Crystal & Space group & Functional & Resistivity at room temperature with current parallel to a [μΩ cm] & Electrical resistivity along the c axis at room temperature [μΩ cm] \\
\hline
ScNi3Ga2 & P63/mmc & r²SCAN & 9.6 & 29 \\